RuRh4Al5 [P4/mmm, #123]; r²SCAN; color coordinate L* 74; colour parameter a* 2; colour coordinate b* 4; chroma in the CIE L*a*b* colour space 4
Sr2MgPd3Sn4 [P-4m2]; r²SCAN; color coordinate L* 81; colour parameter a* -3; colour coordinate b* 29; chroma in the CIE L*a*b* colour space 30
HfOs2 [P63/mmc]; r²SCAN; color coordinate L* 82; colour parameter a* 1; colour coordinate b* 2; chroma in the CIE L*a*b* colour space 2
Li7Ge2 [Cmmm, #65]; r²SCAN; color coordinate L* 77; colour parameter a* -4; colour coordinate b* 4; chroma in the CIE L*a*b* colour space 6